When the reaction cyclo[CCCHCHCHCH]* → cyclo[CCCCHCHCH]* + H* on Ir(111) is calculated with rev-vdW-DF2 (remark: not checked against measurements), the reaction energy at infinite separation of the adsorbed species is 0.63 eV.
When Ru(10-15): cyclo[C(CHC)CH(O)CHCHCHCH]* → cyclo[C(CHC)CH(O)CCHCHCH]* + H* is calculated with RPBE//rev-vdW-DF2 (remark: not checked against measurements), the reaction energy at infinite separation of the adsorbed species is 0.84 eV.